Simulation summary

crystal & symmetry & case & functional & remark & result \\
\hline
triclinic Ir4 La1 Mo11 & P1 & intermediate pair configuration & MS1 & doubtful: the cells may differ in a second way, such as a distortion that only some of them made, so their differences needn't come from the stated change & electronic DOS in a window of about ±0.4 eV centered on the Fermi energy 0.957 states/eV per atom \\
UNi2Si2 & Fmmm & - & DFT-LDA & - & electronic DOS in a window of about ±0.4 eV centered on the Fermi energy 1.569 states/eV per atom; highest spin magnetic moment among all atomic sites 1.431 Bohr magnetons \\
tetragonal Pd9 Ti2 Y1 & P4/mmm & - & v2-sregTM & - & electronic DOS in a window of about ±0.4 eV centered on the Fermi energy 0.311 states/eV per atom \\
AgIn3 & Pm-3m & neutral Ag-on-In antisite (8-fold site), 24-atom cell & r²SCAN-L & doubtful & electronic DOS in a window of about ±0.4 eV centered on the Fermi energy 0.405 states/eV per atom \\
monoclinic Ga4 Y5 & C2/m & - & r²SCAN+D3(BJ)-ATM & - & electronic DOS in a window of about ±0.4 eV centered on the Fermi energy 0.692 states/eV per atom \\
rhombohedral Fe3 Mn1 Ni3 & R3m & Co$_{\mathrm{Ni}}$ defect (site 1 of 3), 16.7% Co substitution & DFT (PBEsol) & doubtful & electronic DOS in a window of about ±0.4 eV centered on the Fermi energy 1.461 states/eV per atom; spin polarization around the Fermi energy -17.89 %; M$_{tot}$ per cell 9.28 Bohr magnetons; highest spin magnetic moment among all atomic sites 1.571 Bohr magnetons \\
cubic Fe4 Mn1 Ti1 & F$\bar{4}$3m & neutral Vac$_{\mathrm{Mn}}$ defect, 24-site supercell & r2SCAN meta-GGA & doubtful & electronic DOS in a window of about ±0.4 eV centered on the Fermi energy 0.769 states/eV per atom; spin polarization around the Fermi energy -35.13 %; M$_{tot}$ per cell 43.86 Bohr magnetons; highest spin magnetic moment among all atomic sites 3.682 Bohr magnetons \\
orthorhombic C1 Ge1 Si1 Sn1 & Pmc2$_{1}$ & Sb$_{\mathrm{Sn}}$ defect, on 1 of 8 sublattice sites & DFT (PBEsol) & - & electronic DOS in a window of about ±0.4 eV centered on the Fermi energy 0.138 states/eV per atom \\
Ca2Pt7GaP3 & F222 & - & optB88-vdW & - & electronic DOS in a window of about ±0.4 eV centered on the Fermi energy 0.336 states/eV per atom \\
ZrTiZn4 & F-43m & Ni substituting for Zn, 1 in 16 & r2SCAN meta-GGA & - & electronic DOS in a window of about ±0.4 eV centered on the Fermi energy 0.462 states/eV per atom; spin polarization around the Fermi energy 5.12 %; highest spin magnetic moment among all atomic sites 1.502 Bohr magnetons \\
tetragonal B1 Co2 Si1 Zr1 & I4mm & - & r2SCAN meta-GGA & - & electronic DOS in a window of about ±0.4 eV centered on the Fermi energy 0.458 states/eV per atom \\
beta-molybdenum digermanide & I4/mmm & - & AM05 & - & electronic DOS in a window of about ±0.4 eV centered on the Fermi energy 0.250 states/eV per atom \\